Computed values

r2SCAN+rVV10 run on Tl3UNp3S8 (R-3m) finished: density of electronic states at εF = 0.22 per eV per atom
r²SCAN run on Sr₅Pt₄ (Pnma) finished: density of electronic states at εF = 0.24 per eV per atom
r2SCAN+rVV10 run on Tb6Br7 (C2/m) finished: density of electronic states at εF = 0.29 per eV per atom
r2SCAN+rVV10 run on Hg₂CdSe₃ (Cc) finished: density of electronic states at εF = 0.004 per eV per atom
r²SCAN run on Ag₃In (I4/mmm) finished: density of electronic states at εF = 0.29 per eV per atom
r²SCAN run on Ca2Pt6SiB (R-3m) finished: density of electronic states at εF = 0.22 per eV per atom
r²SCAN run on KTl₃(CO₃)₄ (R32) finished: density of electronic states at εF = 0.22 per eV per atom
r²SCAN run on CaTaIr (P4/nmm) finished: density of electronic states at εF = 0.60 per eV per atom
r²SCAN run on Ca₂AgGa₂ (C2/m) finished: density of electronic states at εF = 0.51 per eV per atom
r²SCAN run on BaMn₂C₂ (I4/mmm) finished: density of electronic states at εF = 0.22 per eV per atom
r²SCAN run on Na₃Tl₂RuO₆ (C2/m) finished: density of electronic states at εF = 0.21 per eV per atom
r2SCAN+rVV10 run on Y5Sb4As (I4/mmm) finished: density of electronic states at εF = 0.11 per eV per atom
r²SCAN run on KZn2Ge2 (I4/mmm) finished: density of electronic states at εF = 0.23 per eV per atom
r²SCAN run on PuGa₂ (P6/mmm) finished: density of electronic states at εF = 0.75 per eV per atom
r2SCAN+rVV10 run on ScGaTe₂ (R3̄m) finished: density of electronic states at εF = 0.12 per eV per atom
r²SCAN run on PdAu₂Zn₆ (C2/m) finished: density of electronic states at εF = 0.19 per eV per atom
r²SCAN run on Fe₃Pd₁₂Al (P4/mmm) finished: density of electronic states at εF = 0.49 per eV per atom
r²SCAN run on FeIr (Pnma) finished: density of electronic states at εF = 0.76 per eV per atom
r²SCAN run on V₅Cr₄Ru (P4/mmm) finished: density of electronic states at εF = 0.69 per eV per atom
r²SCAN run on ZrMnCu₄ (F4̄3m) finished: density of electronic states at εF = 0.68 per eV per atom
r²SCAN run on Y₂RuAg₂ (I4/mmm) finished: density of electronic states at εF = 0.40 per eV per atom
r²SCAN run on SrCaAg₄In₂ (R3̄m) finished: density of electronic states at εF = 0.41 per eV per atom
r²SCAN run on Mg₃Ag₂Al₄ (C2/m) finished: density of electronic states at εF = 0.28 per eV per atom
r²SCAN run on Y₃NiAl₂ (Pnma) finished: density of electronic states at εF = 0.73 per eV per atom
r2SCAN+rVV10 run on Ra3Nb2S7 (I4/mmm) finished: density of electronic states at εF = 0.23 per eV per atom
r²SCAN run on Nb10Ge6P (P-31m) finished: density of electronic states at εF = 0.51 per eV per atom
r²SCAN run on PuMn₂Si₂ (I4/mmm) finished: density of electronic states at εF = 0.39 per eV per atom
r²SCAN run on Ca₂Pd₄Ge₃ (Cmce) finished: density of electronic states at εF = 0.42 per eV per atom
r²SCAN run on V₁₃Mn₃ (Amm2) finished: density of electronic states at εF = 0.93 per eV per atom
r²SCAN run on YPd₄In₂Ga (R3̄m) finished: density of electronic states at εF = 0.41 per eV per atom
r²SCAN run on CrPt₁₂Sn₃ (P4/mmm) finished: density of electronic states at εF = 0.76 per eV per atom
r²SCAN run on Ba2AuIn7 (P4mm) finished: density of electronic states at εF = 0.35 per eV per atom